Simulation summary

BiRu$_{3}$Ti$_{2}$As (#8)
functional: r2SCAN
hole conductivity effective mass (directional harmonic mean): 0.522 m_0

ordered Cs$_{0.5}$Rb$_{0.5}$AgS$_{3}$ (#5)
functional: TASK
hole conductivity effective mass (directional harmonic mean): 3.568 m_0

GaBSi$_{4}$P$_{2}$ (#82)
functional: M06-SX
hole conductivity effective mass (directional harmonic mean): 0.225 m_0

Tl2Se5 (C2/m)
functional: GLLB-SC
hole conductivity effective mass (directional harmonic mean): 0.453 m_0